First-principles data

[r²SCAN+rVV10] BiSbTe3 (space group P2/m), N in an interstitial position, ordered alloy: Bader charge of the N atom (defect charge -1) = -1.46 e